| compound | case | theory | remark | result |
|---|---|---|---|---|
| GaN in the flat-layer P6_3/mmc-type hexagonal structure (planarity imposed), 16.7% of cation sites occupied by B | clamped to the wurtzite phase's (0001) plane at 0% biaxial strain, one quasi-random Ga40B8N48 cell | r2SCAN+rVV10 | - | effective coordination number (ECN) of Ga 3.2; mean interatomic distance from Ga to its bonded neighbors 1.867 angstrom; effective coordination number (ECN) of B 2.9; mean interatomic distance from B to its bonded neighbors 1.486 angstrom; effective coordination number (ECN) of N 2.5; mean interatomic distance from N to its bonded neighbors 1.712 angstrom |
| wurtzite GaN doped with Zr (18.8% of cation sites), charge-compensated by cation vacancies (6.25% of cation sites) | stress-free, one quasi-random Ga36Zr9N48 cell, single domain | r2SCAN+rVV10 | not checked against measurements | second-order elastic constant C11 268 GPa; second-order elastic constant C12 125 GPa; second-order elastic constant C13 99 GPa; second-order elastic constant C33 286 GPa; second-order elastic constant C44 71 GPa |
| adsorbate-free Ru(0001) against model SiOCH (methylated a-SiO2, 2.8 Si-bound CH3 and 1.4 OH per square nanometre) | initial uptake of (ethylcyclopentadienyl)(pyrrolyl)ruthenium after the inhibitor acetic acid (100 Pa; a layer with a one-molecule gap in each cell wherever it stays, which leaves SiOCH with none), precursor at 10 Pa | transition-state theory on optB88-vdW//r2SCAN+rVV10 (no better than guessing on published processes) | r2SCAN+rVV10 missed its lab check on sticking probabilities; first steps on ideal surfaces, not a film's selectivity; one patch of a glass that a learned potential made; the slab may have a lower form; this approach missed its lab check on selectivity; uptake on Ru(0001) is rough | log10 of the uptake rate ratio of Ru(0001) to SiOCH at 150 °C -8.0; log10 of the uptake rate ratio of Ru(0001) to SiOCH at 250 °C -7.4; log10 of the uptake rate ratio of Ru(0001) to SiOCH at 350 °C -6.9 |
| SiBrI + H⁺ + 2e⁻ channel in the electron ionization of gas-phase SiHBrI | - | B2GP-PLYP-D3(BJ)//ωB97X-D3(BJ) | not checked against measurements | 0 K thermochemical threshold energy 15.63 eV |
| pre-reaction complex of the gas-phase protolysis TaF5 + H2O2 → Ta(OOH)F4 + HF | singlet | r2SCAN-D4//ωB97X-D3(BJ) | not checked against measurements | enthalpy relative to the separated reactants at 298 K -81.5 kJ mol⁻¹ |
| bare (0001) face of ruthenium | reaction Ru(tmm)(CO)3 → Ru(tmm)(CO)2* + CO* (Ru(tmm)(CO)3 = tricarbonyl(trimethylenemethane)ruthenium) at a full inhibitor layer of 1-hexyne (bound by BuCCH → C6H9* + ½ H2; 6.3 per nm²), less one molecule per cell,, 1.57 nm² cell, gas at 10 Pa | transition-state theory on rev-vdW-DF2//r2SCAN+rVV10 | not checked against measurements; from a constrained structure, not a true saddle; other bonds change too; the final products' energy is unknown; the top may be a constrained point on the way into the layer; with estimated vibrations | log10 of the site-normalized net reaction rate in s⁻¹ at 150 °C, with competing channels neglected -42.9; log10 of the site-normalized net reaction rate in s⁻¹ at 250 °C, with competing channels neglected -35.0; log10 of the site-normalized net reaction rate in s⁻¹ at 350 °C, with competing channels neglected -29.5 |
| Ga/Nb co-substituted Pca2₁ ZrO2 (Ga on 6.25% of cation sites, Nb on 6.25% of cation sites) | stress-free, one quasi-random Zr28Ga2Nb2O64 cell, single domain, axis 1 the long one and 3 along the polarization as counted from fluorite | r2SCAN+rVV10 | not checked against measurements | second-order elastic constant C44 79 GPa; second-order elastic constant C55 75 GPa; second-order elastic constant C66 110 GPa |
| amorphous In-Ga-Zn oxide (In:Ga:Zn = 2:1:1) | In atom (neighbours O at 2.11, 2.14, 2.17, 2.23, 2.24 and 2.33 Å; nearest metal Ga at 3.21 Å; 4.48 Å from the defect) at an O vacancy (charge +1; the missing O was bonded to 3 In and 1 Ga; nearest metals In at 1.9 Å, Ga at 2.2 Å, In at 2.7 Å, In at 3.4 Å and In at 3.6 Å) | LAK on r2SCAN geometries | a learned potential made the glass; this form is never the stable one in HSE06 | integrated s spin density within the atom's PAW sphere 0.001 electrons; np↑ − np↓ within the atomic PAW sphere 0.001 electrons; local d spin magnetization in the PAW sphere 0.001 electrons |
| CH3F on hydroxylated monoclinic HfO2(-111) with 2.3 terminal and 2.3 bridging OH per nm² | coverage 0.76 per nm², intact | r2SCAN+rVV10 | not checked against measurements | ΔE_ads (negative means binding) -0.81 eV |
| IrO2(110)-supported Ir_3 cluster (bare support) | lowest form found, unreacted with the surface | PBEsol | the same calculation in r2SCAN+rVV10 missed its lab check; may include a change of the surface itself; the thin slab distorts | energy gain per atom on clustering of isolated adatoms (positive if clustering is favourable) 1.41 eV; E_detach (one atom to an isolated adatom) 1.90 eV |
| As(SiH3) → As + SiH3 (gas phase) | - | PBE0-D3(BJ)//ωB97X-D3(BJ) | not checked against measurements | D_0 2.47 eV |
| amorphous InGaZnO with metal composition In:Ga:Zn = 1:4:1 in atomic ratio | - | r²SCAN | a learned potential made the glass | In–O bond length (mean) 2.172 angstrom; Ga–O bond length (mean) 1.898 angstrom; Zn–O bond length (mean) 2.022 angstrom; average number of nearest neighbors per In atom 5.42; average number of nearest neighbors per Ga atom 4.43; average number of nearest neighbors per Zn atom 4.31 |